{"formula": "intermetallic ScAl2(11-20) slab", "sg": "P6/mmm", "case": "film thickness 13.4 Å", "xc": "GGA-PBEsol", "calculated band gap [eV]": 0.0, "measured": "bulk ScAl2 (C15 (Cu2Mg type), Fd-3m): band gap 0 eV (a metal, no gap)"}
{"formula": "copper gold aluminum selenide (CuAuAl2Se4)", "sg": "I-4", "xc": "GW (G₀W₀@HSE06)", "calculated band gap [eV]": 1.9}
{"formula": "TaWS3Se", "sg": "Cm", "xc": "HSE06+D3(BJ)", "calculated band gap [eV]": 0.0}
{"formula": "silver uranium fluoride (Ag2UF8)", "sg": "I4/mmm", "xc": "r²SCAN", "calculated band gap [eV]": 1.1}
{"formula": "intermetallic SrLa2", "sg": "P-3m1", "xc": "HSE", "calculated band gap [eV]": 0.0}
{"formula": "YScRuAg", "sg": "P4mm", "case": "(110) surface, 4.7 Å film", "xc": "HSE", "calculated band gap [eV]": 0.0}
{"formula": "Pb5Se3Te2(010) slab", "sg": "Immm", "case": "film thickness 12.5 Å", "xc": "HSE", "calculated band gap [eV]": 1.3}
{"formula": "HfLi4Na4O8Sn", "sg": "P-1", "xc": "HSE12", "calculated band gap [eV]": 4.7}